Calculated properties

Hf6Al3CN2 (C2/m) | DFT (PBEsol) | electronic density of states near the Fermi level (within about 0.4 eV): 0.319 states/eV per atom
triclinic YPSe₄ (P1̄), under an applied pressure of 1 GPa | rVV10 (remark: without LO-TO splitting) | highest phonon wavenumber at q = 0 (without LO–TO splitting): 432 cm^-1